| Compound | Symmetry | expt. | Functional | Shear modulus [GPa] | Young's modulus [GPa] |
|---|---|---|---|---|---|
| Ta₄Rh₁₃Pt₃ | P4/mmm, tetragonal | - | r2SCAN | 140 | 361 |
| NiPt₂Sn₆ | P-3m1, trigonal | - | r2SCAN | 30 | 82 |
| Sc₂ReSi₂ | C2/m, monoclinic | - | r2SCAN | 71 | 180 |
| Ti3Te2O12 | P321 | - | r2SCAN | 42 | 105 |
| Ag₂GaBO₄ | I-4, tetragonal | - | r2SCAN | 34 | 94 |
| LiAl₂O₂N | Pmc2₁, orthorhombic | - | r²SCAN+rVV10 | 77 | 193 |
| NaSr₂(SO₄)(SeO₄)(OH) | P3₁21, trigonal | - | r2SCAN | 27 | 69 |
| Sr(NO3)2 | P21/c | Sr(NO3)2 (Pa-3): shear modulus 11.5 GPa (293 K, Hill average of single-crystal elastic constants), Young's modulus 30.9 GPa (293 K, Hill average of single-crystal elastic constants) | r²SCAN+rVV10 | 11 | 30 |
| Cu2WTe4 | I-43m | - | r2SCAN | 8 | 21 |
| Bi2OTeS | P4/nmm | - | r²SCAN+D4 | 25 | 66 |
| Li₂Tl₃AgIn₆Se₁₂ | Cm, monoclinic | - | r²SCAN+rVV10 | 11 | 31 |
| Li₁₅CuNi₄(PO₄)₈ | P1, triclinic | - | r²SCAN+U | 33 | 85 |
| KYHf₂Te₂O₁₂ | P-3, trigonal | - | r2SCAN | 37 | 94 |
| Ir8As8Te3Se5 | P1 | - | r²SCAN+rVV10 | 107 | 263 |
| Pd2AuAl | P4/mbm | - | r2SCAN | 66 | 174 |
| genthelvite (Zn₄Be₃Si₃O₁₂S) | - | - | r2SCAN | 59 | 156 |